Computed values

Compound, Symmetry, Theory, Result
CsRbMgF4, "I4mm, no. 107", r²SCAN, Rb quadrupolar coupling constant C_Q (absolute value) 7.78 MHz; maximum rubidium nuclear quadrupole resonance (NQR) frequency 3.89 MHz; magnesium electric field gradient (V_zz) -1.29 ×10²¹ V/m²; asymmetry parameter of the electric field gradient at Mg 0.00; Mg quadrupolar coupling constant C_Q (absolute value) 6.20 MHz; maximum magnesium nuclear quadrupole resonance (NQR) frequency 1.86 MHz
Ba7AuBi2O2, I4/mmm, r2SCAN+rVV10, O quadrupolar coupling constant C_Q (absolute value) 1.52 MHz; maximum oxygen nuclear quadrupole resonance (NQR) frequency 0.457 MHz
MnPd8Bi2, Immm, r²SCAN, Bi quadrupolar coupling constant C_Q (absolute value) 191 MHz; maximum bismuth nuclear quadrupole resonance (NQR) frequency 31.0 MHz
Ba3MgGe2O8, "P-3m1, no. 164", r²SCAN, Ge quadrupolar coupling constant C_Q (absolute value) 31.8 MHz; maximum germanium nuclear quadrupole resonance (NQR) frequency 5.30 MHz
Mg2RuGa6, "P-3m1, no. 164", r²SCAN, Ru quadrupolar coupling constant C_Q (absolute value) 62.0 MHz; maximum ruthenium nuclear quadrupole resonance (NQR) frequency 18.6 MHz; gallium electric field gradient (V_zz) -7.06 ×10²¹ V/m²; asymmetry parameter of the electric field gradient at Ga 0.63; Ga quadrupolar coupling constant C_Q (absolute value) 29.2 MHz; maximum gallium nuclear quadrupole resonance (NQR) frequency 15.5 MHz
Hf2ZnB2, Cmmm, r²SCAN, Zn quadrupolar coupling constant C_Q (absolute value) 5.48 MHz; maximum zinc nuclear quadrupole resonance (NQR) frequency 1.63 MHz; boron electric field gradient (V_zz) 0.43 ×10²¹ V/m²; asymmetry parameter of the electric field gradient at B 0.04; B quadrupolar coupling constant C_Q (absolute value) 0.422 MHz; maximum boron nuclear quadrupole resonance (NQR) frequency 0.211 MHz
C13H11ClF3NO2, "P-1, no. 2", r2SCAN+rVV10, Cl quadrupolar coupling constant C_Q (absolute value) 72.3 MHz; maximum chlorine nuclear quadrupole resonance (NQR) frequency 36.3 MHz
SrInAs, "P3m1, no. 156", r2SCAN+rVV10, In quadrupolar coupling constant C_Q (absolute value) 223 MHz; maximum indium nuclear quadrupole resonance (NQR) frequency 37.2 MHz; arsenic electric field gradient (V_zz) -2.73 ×10²¹ V/m²; asymmetry parameter of the electric field gradient at As 0.00; As quadrupolar coupling constant C_Q (absolute value) 20.6 MHz; maximum arsenic nuclear quadrupole resonance (NQR) frequency 10.3 MHz
SrN2, "I4/mmm, no. 139", r²SCAN, N quadrupolar coupling constant C_Q (absolute value) 0.030 MHz; maximum nitrogen nuclear quadrupole resonance (NQR) frequency 0.022 MHz
AlAsS4, "I-4, no. 82", r2SCAN+rVV10, As quadrupolar coupling constant C_Q (absolute value) 0.451 MHz; maximum arsenic nuclear quadrupole resonance (NQR) frequency 0.226 MHz; sulfur electric field gradient (V_zz) 21.0 ×10²¹ V/m²; asymmetry parameter of the electric field gradient at S 0.52; S quadrupolar coupling constant C_Q (absolute value) 35.2 MHz; maximum sulfur nuclear quadrupole resonance (NQR) frequency 18.4 MHz
C26H30N2NiO4P2S4, "P-1, no. 2", r2SCAN+rVV10, Ni quadrupolar coupling constant C_Q (absolute value) 13.3 MHz; maximum nickel nuclear quadrupole resonance (NQR) frequency 6.90 MHz; phosphorus electric field gradient (V_zz) 4.89 ×10²¹ V/m²; asymmetry parameter of the electric field gradient at P 0.51
RbK2In3Br6, C2/m, r2SCAN+rVV10, K quadrupolar coupling constant C_Q (absolute value) 0.569 MHz; maximum potassium nuclear quadrupole resonance (NQR) frequency 0.286 MHz